Simulation summary

We ran CCSD(T)//ωB97X-D3(BJ) on gaseous Co(NMe2) (name: (dimethylamido)cobalt) (remark: not checked against measurements; a ground state's spin is unsure) and found that its ionization energy (adiabatic) is 6.81 eV, its electron affinity (vertical) is 0.92 eV and its AEA is 1.02 eV. When gaseous SF3Br (name: bromotrifluorosulfur) is calculated with CCSD(T)//ωB97X-D3(BJ), the ionization energy (adiabatic) is 9.65 eV. When gaseous TiF4 (name: titanium tetrafluoride) is calculated with B2GP-PLYP-D3(BJ)//ωB97X-D3(BJ) (remark: not checked against measurements), the ionization energy (adiabatic) is 14.41 eV, the electron affinity (vertical) is 0.59 eV, the AEA is 1.63 eV and the anion VDE is 2.57 eV. We ran ωB97M-V//ωB97X-D3(BJ) on gaseous PCl3 (name: phosphorus trichloride) (remark: not checked against measurements) and found that its ionization energy (adiabatic) is 9.79 eV, its AEA is 1.25 eV and its anion VDE is 3.75 eV. When gaseous S2 (name: disulfur) is calculated with B2GP-PLYP-D3(BJ)//ωB97X-D3(BJ), the ionization energy (adiabatic) is 9.37 eV and the AEA is 1.57 eV. We ran ωB97M-V//ωB97X-D3(BJ) on gaseous CH3CH2SSCH2 (remark: not checked against measurements) and found that its first adiabatic ionization energy (cation relaxes to a rearranged structure) is 6.65 eV. We ran ωB97M-V//ωB97X-D3(BJ) on gaseous Mo(CO)5(PH3) (name: pentacarbonyl(phosphine)molybdenum) (remark: not checked against measurements; far from the other functionals) and found that its ionization energy (adiabatic) is 7.48 eV. We ran PBE0-D3(BJ)//ωB97X-D3(BJ) on gaseous TiCl4(PH3) (name: tetrachloro(phosphine)titanium) (remark: not checked against measurements; DFT may falsely share the charge between the ion's pieces) and found that its adiabatic ionization energy (cation is a weakly bound complex of fragments) is 9.22 eV. When gaseous TiFCl3 (name: trichlorofluorotitanium) is calculated with B2GP-PLYP-D3(BJ)//ωB97X-D3(BJ) (remark: not checked against measurements), the ionization energy (adiabatic) is 11.44 eV, the electron affinity (vertical) is 1.90 eV, the AEA is 2.55 eV and the anion VDE is 3.02 eV. When gaseous [CuCl]2 (name: copper monochloride dimer) is calculated with CCSD(T)//ωB97X-D3(BJ) (remark: not checked against measurements), the ionization energy (adiabatic) is 9.13 eV, the electron affinity (vertical) is 0.72 eV, the adiabatic electron affinity (AEA) for forming the rearranged anion is 1.74 eV and the vertical detachment energy of the rearranged anion is 2.34 eV. We ran ωB97M-V//ωB97X-D3(BJ) on gaseous CoCl(SMe2) (name: chloro(dimethyl sulfide)cobalt) (remark: not checked against measurements) and found that its ionization energy (adiabatic) is 7.32 eV. When gaseous AlH2I (name: dihydridoiodoaluminium) is calculated with r2SCAN-D4//ωB97X-D3(BJ), the ionization energy (adiabatic) is 9.45 eV. We ran PBE0-D3(BJ)//ωB97X-D3(BJ) on gaseous CF2I (name: difluoroiodomethyl radical) and found that its ionization energy (adiabatic) is 8.15 eV. When gaseous MnCp (name: (cyclopentadienyl)manganese) is calculated with B2GP-PLYP-D3(BJ)//ωB97X-D3(BJ) (remark: this method's mean absolute error is over its lab check's limit), the ionization energy (adiabatic) is 6.74 eV. When gaseous Mo(iPrCp) (name: (isopropylcyclopentadienyl)molybdenum) is calculated with r2SCAN-D4//ωB97X-D3(BJ) (remark: not checked against measurements), the first adiabatic ionization energy (cation relaxes to a rearranged structure) is 5.62 eV, the electron affinity (vertical) is 0.89 eV, the AEA is 1.07 eV and the anion VDE is 1.21 eV. We ran r2SCAN-D4//ωB97X-D3(BJ) on gaseous AlMeCl2 (name: dichloro(methyl)aluminium) and found that its ionization energy (adiabatic) is 9.98 eV. When gaseous CH3NCHCH3 is calculated with ωB97M-V//ωB97X-D3(BJ) (remark: not checked against measurements), the ionization energy (adiabatic) is 8.68 eV. When gaseous AlMe(iBu) (name: isobutyl(methyl)aluminium) is calculated with ωB97M-V//ωB97X-D3(BJ), the ionization energy (adiabatic) is 5.62 eV. We ran ωB97M-V//ωB97X-D3(BJ) on gaseous NbF5(PH3) (name: pentafluoro(phosphine)niobium) (remark: not checked against measurements; DFT may falsely share the charge between the ion's pieces) and found that its adiabatic ionization energy (cation is a weakly bound complex of fragments) is 9.73 eV. When gaseous AlH(NMe2)2 (name: bis(dimethylamido)hydridoaluminium) is calculated with CCSD(T)//ωB97X-D3(BJ) (remark: not checked against measurements), the ionization energy (adiabatic) is 7.80 eV. We ran B2GP-PLYP-D3(BJ)//ωB97X-D3(BJ) on gaseous GaF (name: gallium monofluoride) (remark: not checked against measurements) and found that its ionization energy (adiabatic) is 10.51 eV. We ran PBE0-D3(BJ)//ωB97X-D3(BJ) on gaseous P2 (name: diphosphorus) (remark: not checked against measurements) and found that its ionization energy (adiabatic) is 10.33 eV, its electron affinity (vertical) is 0.58 eV, its AEA is 0.75 eV and its anion VDE is 0.82 eV. We ran r2SCAN-D4//ωB97X-D3(BJ) on gaseous (CF3)2CO (name: hexafluoroacetone) and found that its ionization energy (adiabatic) is 10.79 eV. When gaseous GeF2Br2 (name: dibromodifluorogermane) is calculated with ωB97M-V//ωB97X-D3(BJ) (remark: not checked against measurements), the ionization energy (adiabatic) is 11.14 eV, the electron affinity (vertical) is 0.70 eV, the AEA is 2.14 eV and the anion VDE is 3.66 eV.